| Compound | Symmetry | Theory | E_f [eV/atom] |
|---|---|---|---|
| BiInNa2 | Cmcm, #63 | r²SCAN | -0.28 |